crystal & symmetry & case & functional & result \\
\hline
IrPSe & #31 & - & PBEsol & hole effective mass m_h* harmonically averaged over directions 0.339 m_e; G_H 101.0 GPa; E_Hill 256.2 GPa; ν_H 0.268; aggregate compressional wave velocity V_P 5.664 km s⁻¹ \\
B3AlSb3As & #38 & P = 1.5 GPa & LDA & lowest zone-center optical phonon frequency (negative if imaginary) 76.69 cm^-1 \\
AuCuInGaTe4 & #82 & - & PBEsol & G_H 20.57 GPa; E_Hill 54.64 GPa; C11 70.67 GPa; C12 45.14 GPa; C13 44.12 GPa; C33 68.76 GPa \\
Cs4Li4PoTe3 & I4mm & - & r2SCAN+D3(BJ) & average high-frequency dielectric constant 4.371; directionally averaged long-wavelength refractive index 2.091; optical anisotropy Δn (n_e − n_o) -0.096 \\